First-principles data

* hexagonal HfFe₆Ge₆ (P6/mmm), spins alternating (0001) planes: r²SCAN+rVV10 (remark: doubtful: it includes the strain energy of another functional's geometry) energy relative to the ferromagnetic start -46.39 meV per Fe atom
* tetragonal RbN₂ (I4/mmm), on the lattice of CsN2: PET-OMAD-S (machine-learned potential) lowest optical phonon at the zone centre (negative if imaginary) 100.6 cm⁻¹